PET-MAD-S 1.6 (machine-learned potential) predicts that In5AlP6 (space group #6) has a frequency of the lowest Γ-point optical mode (negative values denote imaginary frequencies) of 50.44 cm^-1.
MS2 predicts that CsY2TlTe4 (space group #187) (remark: doubtful: it includes the strain energy of another functional's geometry) has a heat of formation of -1.29 eV per atom.
BEEF-vdW gives chalcopyrite silver aluminum disulfide (biaxially strained by -1% in the (100) plane) a strain energy per atom of 0.926 meV atom⁻¹ and a mean in-plane stress (negative in compression) of -0.642 GPa.
HSE06 predicts that Hf2Cu2SnSiAs2 (space group #115) has a density of states N(E) averaged over approximately EF ± 0.2 eV of 0.108 states/eV per atom.
PBEsol gives Ti2NbCu6Al3 (space group P4/mmm) an a of 2.841 Å, a unit-cell edge length c of 19.98 Å, a density of 6.703 g/cc, an average nearest-neighbor distance of 2.567 Å, a minimum first-shell coordination distance d_min of Ti of 2.674 Å and a maximum first-shell Ti–neighbour separation r_max of 2.841 Å.
PBEsol gives PbCu2O3 (space group #65) a θD^el of 311.9 K.
HSE12s predicts that Ti4O5 (space group #87) (biaxially strained by +1% in the (001) plane) has a density of states N(E) averaged over approximately EF ± 0.2 eV of 0.213 states/eV per atom, a strain energy per atom of 2.989 meV atom⁻¹ and a mean in-plane stress (negative in compression) of 4.850 GPa.
HSE06 gives NaCaLuH6 (space group P-6) (-0.8% biaxial strain in the (11-20) plane) a strain along the (11-20) plane normal of 0.396 %.
PBEsol gives Am2O2BrCl (space group #99) (+3% (100) biaxial strain, out-of-plane dimension fixed) a largest on-site spin moment of 6.046 μB, a strain energy per atom of 11.31 meV atom⁻¹ and a mean in-plane stress (negative in compression) of 3.384 GPa.
HSE06 gives Cd2Zn3STe4 (space group #160) a theoretical Eg of 1.06 eV.
PBEsol predicts that Pt2Cu3 (space group #166) has a heat of formation of -0.04 eV per atom.
SCAN+rVV10 predicts that Ga2TeSe4 (space group #87) (uniaxial [001] strain of +2%, laterally clamped) has a theoretical minimum direct band gap of 1.975 eV.
MACE-MPA-0 (machine-learned potential) gives AuAl8 (space group I4/mmm) a heat of formation of -0.06 eV per atom.
PET-OMAD-S (machine-learned potential) gives HfSn2ZrS8 (space group #12) (remark: without LO-TO splitting) a highest-frequency Γ mode without LO–TO splitting of 325 cm^-1.
LDA predicts that Ge6SnSSe6 (space group R3m) (remark: doubtful: it includes the strain energy of another functional's geometry) has a heat of formation of -0.25 eV per atom.
TM predicts that Co2Ag2Cu3 (space group #160) has a theoretical Eg of 0.00 eV.
HSE06 predicts that Pb3Ge2Sn (space group #119) (biaxially strained by -1.5% in the (001) plane) has a density of states N(E) averaged over approximately EF ± 0.2 eV of 0.193 states/eV per atom.
PET-OMat-S (machine-learned potential) gives Nb5Ag2 (space group I4/mmm) a K0 of 139 GPa.
PBEsol+DMFT predicts that LaMnSbO6 (space group #149) has a highest long-lived on-site d-electron moment in the paramagnetic (PM) phase of 2.973 μB and a max. d-shell μ_inst of 3.172 μB.
PET-OMAD-S (machine-learned potential) predicts that HfZrTi2Nb4Ge4 (space group #38) (at a pressure of 4 GPa) has a mean atomic volume of 16.9 A^3/atom.
PET-OMat-S (machine-learned potential) predicts that UNiP2 (space group #129) has a Voigt–Reuss–Hill shear modulus of 74.22 GPa, a Young's modulus E in the Hill approximation of 188.1 GPa, an elastic constant C11 of 231.8 GPa, an elastic constant C12 of 80.76 GPa, an elastic constant C13 of 96.65 GPa and an elastic constant C33 of 201.9 GPa.
HSE06 predicts that Ta6WPd (space group #139) (remark: without LO-TO splitting) has a highest-frequency Γ mode without LO–TO splitting of 200 cm^-1.
HSE06 gives HfPdFeGa (space group I-4m2) (+2.4% shear strain between [001] and [110]) a theoretical Eg of 0.00 eV.
HSE06 predicts that Li2Nb2SeTe3 (space group #156) (at a pressure of 4 GPa) has a theoretical Eg of 0.89 eV.